Simulation summary

formula, system, method, remark, "binding energy with respect to a gas-phase OH radical, positive when bound, with charge q = 0 before and after [eV]", binding energy (positive if bound) relative to a free OH radical (Fermi level at the VBM of InAs) [eV], binding energy (positive if bound) relative to a free OH radical (Fermi level at mid-gap of InAs) [eV], binding energy (positive if bound) relative to a free OH radical (Fermi level at the CBM of InAs) [eV]
In dangling bond (backed by two As and one O) with added OH near the interface of HfO2 on In-terminated InAs(001), "0.2 Å into the InAs from interface 1, its upper cation-terminated (001) face against HfO2", HISS, "one site in one model; the site was built around H, so may be tight; a lower structure may be missing; the passivant also bonds to other atoms; a nearby site is lower; a lower state of another sort isn't counted; not checked against measurements", 3.96, 2.77, 3.04, 3.32